Calculations on the recoil ejection of HfCl from the surface of chlorinated m-HfO2(-111) with 2.3 on-top Cl and 6.9 bridge-site Cl per nm² (Hf at z_top − 2.30 Å (z_top = highest atom), HfCl kicked as one unit along the outward normal, bonded to the surface via 5 Hf-O and 1 Hf-Cl, A = 1.31 nm², T = 0 K) with DFT-r2SCAN yield a mean Bader charge on the bonded O neighbors before the kick of -1.28 e.